{"compound": "interstitial O in non-crystalline InGaZnO₄", "system": "at a site where it rests at charge 0 as a peroxide ion, with O bonded to Ga at 1.91 Å, In at 2.13 Å, and O bonded to In at 2.19 Å, In at 2.33 Å", "method": "DD-PBE0", "remark": "a learned potential made the glass; not checked against measurements, and a related check on crystals missed; a single hole may be bound too weakly; one site in one model; includes a lasting rearrangement of the glass", "E_CBM - E(-1/-2) [eV]": 1.74, "E(-1/-2) - E_VBM [eV]": 1.77}